Calculations on tetrakis(dimethylamido)hafnium adsorbed on a full inhibitor layer of aniline (bound by aniline + OH* → C6H6N* + H2O; 4.6 per nm²), less one molecule per cell, on hydroxylated monoclinic HfO2(-111) surface with 2.3 terminal and 2.3 bridging OH groups per nm² (1.31 nm² supercell) with rev-vdW-DF2//r²SCAN+rVV10 (remark: not checked against measurements) yield an E_ads of the molecule (negative = bound) of -0.61 eV.

Calculations on MoCl5 adsorbed on a full inhibitor layer of phenol (bound by phenol → C6H5O* + ½ H2; 2.7 per nm²) on clean W(110) surface (1.48 nm² supercell) with r²SCAN+rVV10 (remark: not checked against measurements) yield an E_ads of the molecule (negative = bound) of -2.15 eV.

With optB88-vdW//r²SCAN+rVV10, we obtain for RuO4 adsorbed on a full inhibitor layer of methanethiol (bound by MeSH → CH3S* + ½ H2; 6.2 per nm²) on clean TiN(100) (1.78 nm² supercell) (remark: not checked against measurements) an E_ads of the molecule (negative = bound) of -1.79 eV.

Calculations on H2 adsorbed on a full inhibitor layer of (dimethylamino)dimethyl(octyl)silane (bound by SiMe2(nOct)(NMe2) + H* → SiC10H23* + C2H7N; 0.7 per nm²) on methylated a-SiO2 representing SiOCH, with surface densities of 2.8 nm⁻² for Si-CH3 and 1.4 nm⁻² for OH (1.45 nm² supercell) with optB88-vdW//r²SCAN+rVV10 (remark: r2SCAN+rVV10 missed its lab check on layers' densities and losses; one patch of a glass that a learned potential made; the slab may have a lower form) yield an E_ads of the molecule (negative = bound) of -0.13 eV.